Simulation summary

formula	symmetry	case	functional	remark	result
hydroxylated α-Al2O3(0001), with 15.3 bridging OH per nm²	-	reaction O-H* + AlMe2(OiPr) → O-AlMe2* + iPrOH (first ligand exchange), computational cell spanning 1.37 nm^2	r²SCAN+rVV10	-	highest occupied level of the slab (after the step, with any gaseous product gone, relative to vacuum) -6.04 eV; lowest unoccupied level of the slab (after the step, with any gaseous product gone, relative to vacuum) -0.93 eV; change in the cell's outward dipole (after the step, with any gaseous product gone, from the surface before the step) -0.53 e Å
Al	No. 225	substitutional La	r2SCAN	-	relaxation volume (216-site supercell) 29.0 Å³; distance from the defect atom to the nearest Al atom 3.00 Å
rutile TiO2 with 1 Ti replaced by Hf in a supercell of 8 formula units	-	commensurately strained (110) thin film on MoO2, film space group Cm, ideal rutile frame with b ≥ a	PBEsol	the same calculation in r2SCAN+rVV10 missed its lab check; for one orientation of the dopants; the cell is polar, so this may be a frozen ferroelectric's response; r2SCAN+rVV10 missed a lab check of how strain shifts anatase's soft mode; undoped rutile TiO2 comes out much too soft	soft-mode frequency along a 163 cm-1; soft-mode frequency along b 163 cm-1; soft-mode frequency along c 127 cm-1; soft-mode share of the ionic permittivity along a 0.61; soft-mode share of the ionic permittivity along b 0.61; soft-mode share of the ionic permittivity along c 0.13
CoSi2	Fm-3m	jump of one host Si atom into a neighboring Si vacancy, 2.66 Å jump with fractional vector 0, 0, 0.5	PBEsol	not checked against measurements; may depend on the cell's size	energy barrier 1.69 eV
Ru(0001), with a quarter layer of O in hcp hollows (2×2)	-	Cl atom (in Cl2Ge; bonded to Ge) of reacted GeCl4 (split into Cl2Ge (on O and Ru) and 2 × Cl (on Ru)), coverage 0.99 per nm²	r²SCAN ΔSCF on r²SCAN+rVV10 geometries	not checked against measurements; other products may be lower	core-level Cl 2p3/2 binding-energy shift (relative to Cl bonded to Ge in gaseous GeCl4, after adding the adsorbate-free surface's work function) -2.84 eV; initial-state part of the Cl 2p3/2 shift (relative to Cl bonded to Ge in gaseous GeCl4, after adding the adsorbate-free surface's work function) -0.58 eV; final-state (screening) part of the Cl 2p3/2 shift (relative to Cl bonded to Ge in gaseous GeCl4, after adding the adsorbate-free surface's work function) -2.26 eV
amorphous Si3N4	-	reaction Si-N + H2 → Si-H + H-N of one molecule with one Si-N bond, at one 1.75 Å bond picked as typical, with the attacked Si bonded to 4 N, and the leaving N to 3 Si at angles of 113° and 123° to the bond, with the molecule beside it, before it reacts	r²SCAN+rVV10	a learned potential made the glass	distance from the attacked Si to the leaving N 1.74 Å; distance from the attacked Si to the molecule's attacking H 2.75 Å; distance from the molecule's attacking H to the transferred H 0.75 Å; distance from the leaving N to the transferred H 4.28 Å
a-Ga2O3	-	O atom (bonded to 3 Ga at 1.85 to 1.98 Å), defect-free, melt-quenched sample 2	r2SCAN	such values missed their lab check; a learned potential made the glass	quadrupole coupling C_Q of ¹⁷O 3.88 MHz; field-gradient asymmetry η 0.77
pristine surface of amorphous InGaZnO4	-	C atom (bonded to 3 H and C; C-C 1.52 Å) of intact adsorbed AlMe2(OiPr), adsorbate coverage of 0.86 per nm²	PBEsol ΔSCF on r²SCAN+rVV10 geometries	not checked against measurements; one small patch, and a learned potential made the glass	core-level C 1s binding-energy shift (relative to C bonded to 3 H and C in gaseous AlMe2(OiPr)) -0.36 eV
the reaction Co(tmeda)Cl2* → CoCl2* + tmeda* on Co/Si-terminated CoSi(100)	-	tmeda: tetramethylethylenediamine	harmonic transition-state theory on optB88-vdW//rev-vdW-DF2	the same calculation in rev-vdW-DF2 missed its lab check on barriers; no saddle, and the path may rise further	log10 of the forward rate constant in s⁻¹ (200 °C) 12.5; log10 of the forward rate constant in s⁻¹ (300 °C) 12.6; log10 of the forward rate constant in s⁻¹ (400 °C) 12.7; log10 of the backward rate constant in s⁻¹ (300 °C, per site at unit coverages) 11.1; log10 of the reaction probability per collision from the gas (300 °C) 0.0
polar orthorhombic (Pca21) Hf0.5Zr0.5O2 with Ge on 3.12% of the cation sites and Ti on 3.12% of the cation sites	-	stress-free, one quasi-random Hf15Zr15GeTiO64 cell	HSE06	not checked against measurements	Hill bulk modulus 180 GPa; Hill shear modulus 99 GPa
amorphous WO3 with 4.1 OH/nm² (model of the native oxide on W)	-	reaction O-H* + MoO2Br2 → O-MoO2Br* + HBr, 1.46 nm² periodic slab model	HSE06-D3(BJ)//r²SCAN+rVV10	not checked against measurements; one patch of a glass that a learned potential made	reaction energy (from the separated reactants to the adsorbed products) -0.46 eV; reaction energy (from the separated reactants to the separated products) -0.18 eV; desorption energy of the gaseous product 0.28 eV
gas-phase reaction BCl2(acac) → BCl(acac) + Cl	-	acac: acetylacetonato	PBE0-D3(BJ)	not checked against measurements	bond dissociation enthalpy at 298 K 319.5 kJ/mol; reaction entropy at 298 K and 1 bar 134 J/(mol K)
interstitial H near the SiO2/4H-SiC interfaces on both polar faces	-	4.1 Å into the amorphous SiO2 from interface 2, the C face, (000-1), of 4H-SiC against SiO2, bonded to 1 O at charge +1, bonded to 1 Si at charge -1	r2SCAN	one site in one model; one charge is only metastable; the same calculation in HSE06 missed its lab check	transition level above valence band of 4H-SiC (+1/0) 3.23 eV
the gas-phase dissociation NFCl → NF + Cl	-	-	PBE0-D3(BJ)//ωB97X-D3(BJ)	not checked against measurements	bond dissociation energy at 0 K 2.08 eV
the reaction Al(C2H5)3* + RhCl(CO)2* → Al(C2H5)3Cl* + Rh(CO)2* on Al/Rh-terminated RhAl(110)	-	-	rev-vdW-DF2	this method missed its lab check; a lower path, on which other bonds change too, may exist	activation barrier from the separately adsorbed reactants 0.37 eV
Sc-site Al at the [001] symmetric tilt Σ5 (310) boundary in the L1₂ intermetallic Al3Sc	-	substituting on the most open Sc site, one antisite atom per 1.06 nm²	r2SCAN	not checked against measurements	segregation energy from a substitutional site in bulk Al3Sc (negative if bound) -0.43 eV